DFT results

compound, symmetry, system, functional, remark, result, observed
PbSiO3, #221, -, SevenNet-0 (machine-learned potential), -, E_f -1.8 eV atom⁻¹, PbSiO3 (phase not stated): formation enthalpy = -1145 kJ/mol (298 K)
LiAsF6, #148, "Sn_As center, site fraction 1/4", r2SCAN, -, unit-cell parameter a 4.910 Å; unit cell dimension c 13.38 Å; mean distance between the dopant and its 6 nearest neighbours 1.972 Å; volume change per atom 3.727 %, -
InGaS2, #164, "nanosheet, 1-layer", MACE-MPA-0+D3(BJ) (machine-learned potential), -, cleavage energy 0.3 J/m², -
Lu2AlGaO6, #146, -, MACE-MPA-0 (machine-learned potential), -, polycrystalline transverse sound velocity 3.063 km s⁻¹; Debye temperature ΘD from the average sound velocity 456.8 K, -
rhombohedral Bi2Se3, R-3m, "sheet, 2 layers", optB88-vdW, -, ionisation energy 5.8 eV, -
rock-salt ScN, -, "(0 0 1) slab, slab thickness = 6.8 Å", PBE, -, ionisation energy 3.5 eV, -
PtZnGa8, C222, "(010) surface, 11.5 Å film", PBE, -, density of states N(E) averaged over approximately EF ± 0.2 eV 0.389 states/eV per atom, -
MgZnSi2O6, R3, "V substituting for Si (site 1 of 2), 25% V", PBE, -, total magnetization of the cell 1 Bohr magnetons; maximum atom-resolved spin moment 1.065 Bohr magnetons, -
CoSi2, #164, "(11-20) slab, slab thickness = 7.0 Å", PBE, -, vacuum work function 4.7 eV, CoSi2 (Fm-3m): work function = 4.4 eV (approximate mid-value of reported values)
Ga5AlAs6, #8, "(0 1 0) slab, slab thickness = 18.3 Å", HSE06@PBE, -, theoretical band gap Eg 1.4 eV, -
wurtzite MgSe, #186, "(11-20) slab, slab thickness = 10.6 Å", HSE06@PBE, -, theoretical minimum direct band gap 3.731 eV, "bulk MgSe (zinc blende, F-43m): band gap = 4.05 eV (300 K)"
SrCaSi, #62, "neutral V_Si center, 24-atom supercell, referenced to the pure elements", MACE-MPA-0+D3(BJ) (machine-learned potential), -, formation enthalpy 2.4 eV, -
In4Ga2Al2Sb3As5, #8, -, PET-OMAD-S (machine-learned potential), -, longitudinal wave velocity of the polycrystalline aggregate 4.080 km s⁻¹; polycrystalline transverse sound velocity 2.226 km s⁻¹; Debye temperature ΘD from the average sound velocity 244.4 K, -
Cs2Se, #62, "neutral V_Cs center (3-fold site), 24-atom host supercell, Cs-rich regime", PBE+D3(BJ), doubtful: it includes the strain energy of another functional's geometry, formation enthalpy 2.5 eV, -
WZ GaAs, -, "(11-20) slab, slab thickness = 12.0 Å", bond-order (force field), -, surface formation energy 1.1 J/m², "GaAs (F-43m): surface energy = 0.76 J/m² ((110) face, fracture surface energy)"
Hf2GeN2O3, Cmc21, -, PBEsol, -, mean separation ⟨d⟩ between germanium and its 6 closest neighbors 2.079 Å, -
CoAg, -, "(11-20)-oriented film, approximately 8 Å thick, {110} in cubic notation, with palladium replacing the outermost silver", PBE, -, vacuum work function 4.4 eV, -
AlIn2Ga9Se3S9, #157, -, LDA, doubtful: it includes the strain energy of another functional's geometry, InGa3SeS3–AlGa3SeS3 mixing energy (P3m1 endmembers as reference) -7.382 meV/atom, -
Bi4Sb2Te9, #2, "Sc_Sb center, site fraction 1/4", r2SCAN+rVV10, -, theoretical largest eigenvalue gap in the neighborhood of the Fermi level 0.873 eV; theoretical E_LUMO − E_HOMO 0.873 eV, -
PdAu4Cu3Sn4, #12, "neutral Sn_Cu center (site 1 of 3), calculated in a cell of 36 atoms", r2SCAN, -, density of states N(E) averaged over approximately EF ± 0.4 eV 0.311 states/eV per atom, -
Ta2Si, #140, "(1 0 1) slab, slab thickness = 7.9 Å", LDA, doubtful: it includes the strain energy of another functional's geometry, surface formation energy 3.1 J/m², -
fcc Tc, -, "Ru_Tc center, site fraction 1/27", PBE, -, substitution energy 0.0 eV, -
TaNb3N4, #187, -, optB88-vdW, -, density of states N(E) averaged over approximately EF ± 0.4 eV 0.113 states/eV per atom, -
K3GaP2, C2/c, -, PET-OMat-S (machine-learned potential), -, minimum optical phonon frequency ω_min at the Γ point (imaginary modes negative) 26.17 1/cm, -